Compound & Symmetry & System & Method & Remark & Result & experiment \\
\hline
WTaS3Se & - & two-dimensional (2D) nanosheet & PBEsol & doubtful & electronic density of states near the Fermi level (within about 0.4 eV) 0.453 states/eV per atom & - \\
AlInY6N8 & C2/m, no. 12 & - & PBEsol & - & a 21.68 angstrom; b 3.383 angstrom; cell length c 5.842 angstrom; angle β between the conventional lattice vectors a and c 94.87 ° & - \\
Pd2Pt2Se4TeS3 & - & two-dimensional (2D) nanosheet & MS2 & doubtful: it includes the strain energy of another functional's geometry & mixing energy relative to isostructural PtPdSe2S2 and PtPdSe2Te2 sheets 5.563 meV atom⁻¹ & - \\
BaTl2 & P63/mmc & (10-10) surface, 4.5 Å film & LDA & - & electronic density of states near the Fermi level (within about 0.2 eV) 1.242 states/eV per atom & - \\
zinc-blende AlP & F-43m & neutral Al-on-P antisite, 54-atom cell, P-rich & r²SCAN & doubtful: it includes the strain energy of another functional's geometry & E_form 6.09 eV & - \\
AlGa3In2P6 & Cm, no. 8 & - & GFN1-xTB (tight binding) & - & Hill-averaged shear modulus GH 33.96 GPa; Hill Young's modulus EH 87.87 GPa & - \\
ZnHgSeTe & R3m, no. 160 & (11-20) facet, 8.8 Å thin film & PBE & - & calculated band gap 1.08 eV & - \\
rutile-type SiO2 & - & point defect Al(Si), substituted fraction x = 1/8 & RPBE & doubtful: it includes the strain energy of another functional's geometry & energy of substitution 0.80 eV & - \\
Ge9Si25P2 & Cm, no. 8 & well-separated dopants & GFN1-xTB (tight binding) & - & pair interaction energy (negative = attractive) -0.231 eV & - \\
MnB2 & P6/mmm, no. 191 & point defect Hf(Mn), substituted fraction x = 1/8 & LAK & - & electronic density of states near the Fermi level (within about 0.4 eV) 0.172 states/eV per atom; degree of spin polarisation around EF -29.09 %; total spin moment ms of the cell 2.698 μB; largest local spin magnetic moment μ_spin 3.208 μB & - \\
HfTi2CN2 & Imm2, no. 44 & (010) facet, 6.5 Å thin film & BLYP & doubtful: it includes the strain energy of another functional's geometry & surface energy 1.06 J/m² & - \\
Al2GaP2As & Cm, no. 8 & - & PBE+D3(BJ) & doubtful & average electron effective mass 0.35 mₑ & - \\
Sb2STe2 & - & two-dimensional (2D) nanosheet & r²SCAN & - & electron affinity χ 4.38 eV & - \\
SnGeO4 & I-4m2, no. 119 & (100) facet, 7.8 Å thin film & HSE06@PBE & - & IP 8.10 eV & - \\
CdAg2 & Immm, no. 71 & (001) facet, 13.5 Å thin film & PBE & - & mean nearest-neighbor separation 2.912 angstrom; film thickness (nucleus to nucleus) 11.75 angstrom; minimum atomic pair distance r_min 2.884 angstrom & - \\
wurtzite InAs & P63mc & (11-20) surface, 8.6 Å film & LDA & - & IP 5.23 eV & InAs (F-43m): ionisation energy = 5.3 eV (photoemission threshold) \\